Calculated properties

zinc-blende boron phosphide [F-43m, cubic], lead replacing boron, under the most favourable growth conditions for the dopant, Δμ_Pb = -0.04 eV and Δμ_B = -0.91 eV relative to the elemental phases
functional: r²SCAN with HSE06 band edges
remark: not converged with the cell's size; not checked against measurements
formation energy with Fermi level at valence band top (charge +1): 4.64 eV
formation energy with Fermi level at valence band top (charge 0): 6.49 eV
formation energy with Fermi level in mid gap: 5.62 eV

rhombohedral bismuth selenide [R-3m, rhombohedral], boron replacing bismuth, under the most favourable growth conditions for the dopant, Δμ_B = -0.44 eV and Δμ_Bi = -1.04 eV relative to the elemental phases
functional: r²SCAN+rVV10 with HSE06 band edges
remark: not checked against measurements
formation energy with Fermi level at valence band top (charge 0): 1.03 eV
formation energy with Fermi level at valence band top (charge -2): 3.53 eV
formation energy with Fermi level in mid gap: 1.03 eV

luzonite-type Ga0.75Al0.25As, magnesium replacing aluminum, ordered alloy, under the most favorable growth conditions for the defect, Δμ_Mg = -1.28 eV and Δμ_Al = -1.19 eV relative to the elemental phases
functional: r²SCAN with HSE06 band edges
remark: not checked against measurements
formation energy with Fermi level at valence band top (charge -1): 1.22 eV
formation energy with Fermi level in mid gap: 0.39 eV

tetragonal ordered Ga0.5Al0.5Sb [P-4m2, tetragonal], arsenic replacing antimony, ordered alloy, under the most favorable growth conditions for the defect, Δμ_As = -1.15 eV and Δμ_Sb = -0.41 eV relative to the elemental phases
functional: r²SCAN+rVV10 with HSE06 band edges
remark: not checked against measurements
formation energy with Fermi level at valence band top (charge 0): 0.33 eV
formation energy with Fermi level in mid gap: 0.33 eV

Ge4Se3S [P-1], Pt on Ge's site, an ordered alloy, on the 2i site with 1 S + 2 Se neighbours at a mean 2.53 Å, in the growth that favours it most, with chemical potentials relative to the elements of -1.48 eV for Pt and 0 eV for Ge
functional: r²SCAN+rVV10 with HSE06 band edges
remark: not checked against measurements
formation energy with Fermi level at valence band top (charge +1): 2.12 eV
formation energy with Fermi level at valence band top (charge 0): 2.31 eV
formation energy with Fermi level at valence band top (charge -1): 3.09 eV
formation energy with Fermi level at valence band top (charge -2): 3.69 eV
formation energy with Fermi level in mid gap: 2.24 eV

orthorhombic silicon carbodiimide nitride [Aea2, orthorhombic], platinum replacing carbon, for atomic reservoirs at Δμ(Pt) = 0 eV and Δμ(C) = 0 eV, zero being the pure element
functional: r²SCAN with HSE06 band edges
remark: the host itself is unstable; the chemical potentials are unsure; not converged with the cell's size; not checked against measurements
formation energy with Fermi level at valence band top (charge +2): 4.33 eV
formation energy with Fermi level at valence band top (charge 0): 4.68 eV
formation energy with Fermi level at valence band top (charge -1): 7.97 eV
formation energy with Fermi level at valence band top (charge -2): 11.97 eV
formation energy with Fermi level in mid gap: 4.68 eV

rutile magnesium fluoride, niobium replacing magnesium, under the most favourable growth conditions for the dopant, Δμ_Nb = 0 eV and Δμ_Mg = -3.05 eV relative to the elemental phases
functional: r²SCAN with HSE06 band edges
remark: the defect may not keep this charge in a larger cell; not checked against measurements
formation energy with Fermi level at valence band top (charge -1): 12.45 eV

Zn4SeS3 [P-43m], interstitial Cl, an ordered alloy, in the growth that favours it most, with chemical potentials relative to the elements of -1.22 eV for Cl
functional: r²SCAN with HSE06 band edges
remark: a lower state may be missing; not checked against measurements
formation energy with Fermi level at valence band top (charge 0): 3.48 eV
formation energy with Fermi level at valence band top (charge -1): 4.87 eV

ordered Hf0.5Zr0.5O2 [P-1, triclinic], calcium replacing hafnium, ordered alloy, under the most favorable growth conditions for the defect, Δμ_Ca = -5.74 eV and Δμ_Hf = -9.21 eV relative to the elemental phases
functional: r²SCAN with HSE06 band edges
remark: not checked against measurements
formation energy with Fermi level at valence band top (charge 0): 3.44 eV
formation energy with Fermi level at valence band top (charge -2): 5.63 eV
formation energy with Fermi level in mid gap: 0.25 eV

rhombohedral Sb2Te3 [R-3m], interstitial Ag, in the growth that favours it most, with chemical potentials relative to the elements of -0.01 eV for Ag
functional: r²SCAN+rVV10 with HSE06 band edges + a hydrogenic model with r²SCAN's band mass
remark: an unsure finite-size correction; a lower state may be missing; not checked against measurements
formation energy with Fermi level at valence band top (charge 0): 0.82 eV

triclinic ordered GeSe0.25S0.75 [P-1, triclinic], interstitial silver atom, atomically ordered alloy, growth limit most favourable to defect formation, silver chemical potential of 0 eV measured from the element
functional: r²SCAN+rVV10 with HSE06 band edges
remark: a lower state may be missing; not checked against measurements
formation energy with Fermi level at valence band top (charge +3): 0.99 eV
formation energy with Fermi level at valence band top (charge +1): 0.46 eV
formation energy with Fermi level at valence band top (charge 0): 1.76 eV
formation energy with Fermi level at valence band top (charge -1): 2.69 eV
formation energy with Fermi level in mid gap: 1.27 eV

cubic ordered Mg0.125Zn0.875Se [F-43m, cubic], silicon replacing selenium, ordered alloy, 16e Wyckoff site, 4-fold Zn coordination, average bond length 2.47 Å, defect-favouring growth limit, μ_Si = 0 eV and μ_Se = -1.7 eV referenced to the pure elements
functional: r²SCAN with HSE06 band edges
remark: an unsure finite-size correction; not checked against measurements
formation energy with Fermi level at valence band top (charge +4): 0.88 eV